At the PBEsol on HSE06 geometries level, the calcium-aluminum pair (Ca(Ga)–Al(Ga)) in α-GaN (charge +1, spin 1, about C1 symmetry, nucleus: Ga with 4 N at 1.92 to 1.96 Å, 1.96 Å from the atom with the most spin, mean of 2 alike) (remark: the isotropic part lacks core polarization) shows an isotropic hf interaction constant a of ⁶⁹Ga of -29.2 MHz and a ⁶⁹Ga anisotropic hyperfine parameter b (A∥ = a + 2b) of 1.13 MHz.

At the PBEsol on HSE06 geometries level, the lithium-beryllium pair (Li(i)–Be(Ga)) in beta-Ga2O3 [#12] (charge +1, spin 1/2, on the Ga site with 4 O at a mean 1.84 Å, about Cs symmetry, nucleus: Ga with 5 O at 1.82 to 1.99 Å and 1 Li at 2.36 Å, 2.35 Å from the atom with the most spin) (remark: the isotropic part lacks core polarization) shows an isotropic hf interaction constant a of ⁶⁹Ga of -48.6 MHz and a ⁶⁹Ga anisotropic hyperfine parameter b (A∥ = a + 2b) of 1.34 MHz.